Simulation summary

Compound, Space group, Theory, Net moment [μB/atom]
Y2Mo3O12, C2/c, DFT-r2SCAN, 0.00
monoclinic Na3SnBi2, #12, r²SCAN+rVV10, 0.00
tetragonal LaInW2O8, #82, DFT-r2SCAN, 0.00
orthorhombic Rb2RuAs2, #72, DFT-r2SCAN, 0.00